First-principles data

formula & space group & case & functional & remark & result \\
\hline
Ba2CuAgC & P4/mmm & - & rSCAN & - & computed electronic band gap 0.00 eV \\
MgScTa & P3m1 & - & PBEsol+SOC & - & average volume per atom 20.4 Å^3/atom \\
TaMoCo2 & Cmmm & - & WC & - & density of states N(E) averaged over approximately EF ± 0.2 eV 0.956 states/eV per atom; average Fermi velocity 3.965 10⁵ m/s \\
Mg3NBi & Pm-3m & - & HSE06 & - & conduction-band effective mass 0.21 mₑ \\
SrMn2Sn2 & I4/mmm & - & PBEsol & without LO-TO splitting & top zone-centre optical mode 219 cm^-1 \\
Sc2HfC2 & Immm & - & GAM & - & average volume per atom 15.2 Å^3/atom \\
CoRh2Ni3Zn6 & Immm & - & optB88-vdW & - & computed electronic band gap 0.00 eV \\
BaAg2HfS4 & I222 & - & r²SCAN & - & average volume per atom 25.3 Å^3/atom \\
LaAu2InO4 & P-3m1 & - & SevenNet-0 (machine-learned potential) & without LO-TO splitting & top zone-centre optical mode 632 cm^-1 \\
Cd4SSe2Te & I-42m & - & HSE06 & - & conduction-band effective mass 0.12 mₑ \\
AgF2 (silver(II) fluoride) & P21/c & -0.5% biaxial strain in the (001) plane & r²SCAN & without LO-TO splitting & top zone-centre optical mode 475 cm^-1 \\
B5N3AsP & Amm2 & - & PBEsol & - & E_form -0.43 eV per atom \\
Sc2SrSnO6 & R3 & - & rigid-ion Morse (force field) & - & elastic stiffness c44 72.17 GPa; Poisson's ratio (Voigt–Reuss–Hill average) 0.298; polycrystalline P-wave velocity 7.045 km/s; aggregate shear-wave velocity VS 3.778 km/s; θD from elastic constants 535.0 K \\
CdIn4P4Se & R3m & - & r²SCAN & - & average volume per atom 26.3 Å^3/atom \\
HfIn5Pt4 & C2/m & - & r²SCAN & - & E_form -0.68 eV per atom \\
Ca3SSe2 & P-3m1 & - & PBEsol & - & E_form -2.10 eV per atom \\